Task: estimate the GGA-PBEsol result for C4 Ta1 Zr3 (Pm-3m, no. 221) (remark: doubtful).
Answer: ΔE_mix vs. Fm-3m TaC and Fm-3m ZrC -15.08 meV atom⁻¹